With DFT (r2SCAN), we obtain for Na2LaYTeS3 (Pm) a formation energy referenced to the P2/m phases of Na₂LaYS₄ and Na₂LaYTe₄ of 42.20 meV atom⁻¹.